crystal	space group	functional	remark	result
MgMn3C	P4mm	r²SCAN	-	largest atomic magnetic moment 3.26 μ_B; saturation magnetic polarisation J_s 0.00 T; absolute DOS spin polarization at E_F 0.0 %; E(lowest non-FM order) − E(FM) -9.6 meV per magnetic atom
vanadium fluoride V2F9	P1	r²SCAN	the magnetic order is undecided	largest atomic magnetic moment 0.39 μ_B; saturation magnetic polarisation J_s 0.08 T; E(lowest non-FM order) − E(FM) 1 meV per magnetic atom
lithium magnesium manganese oxide LiMg2MnO4	C2/c	PBE	-	crystallographic density D_x 3.87 g cm⁻³; decomposition energy ΔE_d (compound minus competing phases) 73 meV per atom; E_coh per atom 4.83 eV per atom
(CH4O)(Cl2)	P21	r²SCAN+D4	-	average volume per atom 14.7 Å^3/atom
RbV2HTe2	P4/mmm	r²SCAN	-	largest atomic magnetic moment 1.86 μ_B; saturation magnetic polarisation J_s 0.00 T; E(lowest non-FM order) − E(FM) -305 meV per magnetic atom
calcium uranium oxide CaU3O10	P1	r²SCAN	-	average volume per atom 16.4 Å^3/atom
cerium yttrium scandium oxide CeYSc2O6	P21/m	r²SCAN+U	the magnetic order is undecided	largest atomic magnetic moment 0.92 μ_B; saturation magnetic polarisation J_s 0.00 T; E(lowest non-FM order) − E(FM) 0.0 meV per magnetic atom
lithium iron aluminum oxide Li2FeAlO4	P2/m	PET-OMat, quasi-harmonic to first order (on a structure that the potential relaxed and DFT didn't)	-	mean linear thermal expansivity at 300 K calculated with a machine-learned force field (MLFF) 13.8 ppm/°C; mean linear thermal expansion coefficient from 300 to 1000 K predicted by a machine-learning potential 15.8 ppm/°C; Grüneisen γ (300 K, ML potential) 1.40
sodium ruthenium oxide Na6Ru3O10	C2	r²SCAN	-	average volume per atom 11.8 Å^3/atom
calcium carbide Ca2C3	P21/c	HSE06 under pressure (with r²SCAN's cells and pressures)	-	HSE06 bandgap deformation potential dE_g/dlnV -0.12 eV; volume deformation potential a_V of the smallest direct HSE06 gap 0.28 eV
rubidium protactinium tantalum selenide Rb2PaTaSe6	P63mc	r²SCAN	-	crystallographic density D_x 5.54 g cm⁻³; decomposition energy ΔE_d (compound minus competing phases) 43 meV per atom; E_coh per atom 4.42 eV per atom
potassium aluminum titanium oxide KAlTiO4	R3	r²SCANh	-	magnetic moment 0.00 Bohr magnetons per atom